Computed values

Crystal	System	Method	Remark	Result
fluorinated m-HfO2(-111) (18.3 F/nm²)	one impact of a neutral 25 eV H atom, θ = 0° from the surface normal, impact parameter b = 1.14 Å (F, height 1.0 Å) and 1.30 Å (Hf, depth 0.5 Å), T_slab = 0 K, depth = 0 at the topmost host atom, negative above	r²SCAN molecular dynamics	one trajectory, not a mean	projectile kinetic energy E_k at time 5.7 fs 20.84 eV; projectile kinetic energy E_k at time 6.7 fs 20.66 eV; projectile kinetic energy E_k at time 14.8 fs 22.76 eV; projectile kinetic energy E_k at time 25.5 fs 14.86 eV; projectile kinetic energy E_k at time 30.4 fs 8.79 eV; projectile kinetic energy E_k at time 34.3 fs 16.14 eV
(101) surface of α-cristobalite SiO2 with 4.9 Si–H bonds per nm²	reaction Si-H* + BuSH → Si-SBu* + H2 (BuSH = butanethiol), supercell area of 1.63 nm²	r²SCAN+rVV10	-	Bader charge of the reacting Si atom at the transition state 3.19 e; Bader charge of the reacting S atom at the transition state -0.43 e